Computed values

formula  case  functional  remark  result
Sn_Hf in free-standing monolayer 1T-HfS2  -  HSE  -  lowest-energy charge state for a mid-gap Fermi level 0.00 e; upper limit of the stable charge-state range 0.00 e; lower end of the range of stable charges -1 e
the Σ13 (510)[001] symmetric tilt grain boundary in C11b WSi2  -  r²SCAN  not checked against measurements  grain boundary energy 1.796 J m⁻²; excess volume per unit area 0.19 Å
a free-standing (-111) film of 6 cation layers cut from monoclinic (P21/c) HfO2  bare, doped with 1 N for O and 1 F for O per 44 Å² cell, dopants in the outermost cation layer  PBEsol on r2SCAN+rVV10 geometries  not checked against measurements  solution energy (taking up HF and NH3 and giving off H2O) 0.851 eV per N; E_vac offset change vs. undoped film (dopant-side face − far face) -0.41 eV
a regular O atom near the interface of amorphous SiO2 on amorphous InGaZnO4 (model 2)  6.4 Å into the amorphous InGaZnO4 from interface 2, total charge +1, reaction: O-H → H on another O, sought towards the channel's middle  HSE  one path at one site in one model; may include a change elsewhere in the stack; not checked against measurements  E_a,fwd 0.13 eV
amorphous 1:2:1 indium-gallium-zinc oxide  O atom (bonded to 2 Ga and 1 Zn; 3.14 Å from the defect) at an O vacancy (charge 0; the missing O was bonded to 3 Ga; nearest metals Ga at 1.5 Å, Ga at 1.7 Å, Ga at 2.6 Å, Ga at 3.4 Å and Zn at 3.4 Å)  r²SCAN  not checked against measurements; a learned potential made the glass; with the core hole its sign may differ  initial-state O 1s core-level shift (CLS) from the mean O binding energy in the defect-free film -0.17 eV; O 1s binding energy shift without final-state effects, relative to the same atom in the absence of the defect -0.26 eV
reaction RhO(hfac)* → Rh(hfac)* + O* on Rh(211)  hfac: hexafluoroacetylacetonate  rev-vdW-DF2  this method puts whole depositions too far uphill  surface reaction energy ΔE, each adsorbate in its own cell 0.02 eV
atomic Ti adsorbed on Si-terminated C54-TiSi2(111)  -  optB88-vdW//rev-vdW-DF2  the same calculation in rev-vdW-DF2 missed its lab check  formation energy relative to the Ti bulk phase -0.22 eV
thermally activated ALD of ruthenium on Ru(0001) using Ru(C5H5)(CO)2(CH3)/HI/H2 cycles  doses: 10 Pa for 2 s then 100 Pa for 10 s then 100 Pa for 10 s, with 5 s purges  a mean-field microkinetic model on RPBE//rev-vdW-DF2 (worse than guessing on published processes)  this model missed its lab check; the model has no sink for the precursor's carbon, so any that stays limits growth; no growth of Ru, with solid C favoured; that may be false, as this functional puts deposition too far uphill  net GPC (Ru, 400 °C) 0.14 atoms/nm²